Computed values

(100) silicon substrate, originally bare with buckled dimers in a p(2×2) pattern, that has taken up 10.2 × 10¹⁴ Cl atoms cm⁻², recoil ejection of SiCl3 from the surface, kick along the outward normal to the group SiCl3 as a whole, which has 1 Si-Si bond to the surface and whose Si lies 1.03 Å below the highest atom, 1.18 nm² cell at 0 K, one trajectory after a recoil of 3.347 eV by r2SCAN molecular dynamics → kinetic energy of SiCl3 along the surface normal at t = 23.68 fs 2.74 eV, kinetic energy of SiCl3 along the surface normal at t = 55.48 fs 1.64 eV, kinetic energy of SiCl3 along the surface normal at t = 91.25 fs 0.75 eV, kinetic energy of SiCl3 along the surface normal at t = 158.82 fs 0.24 eV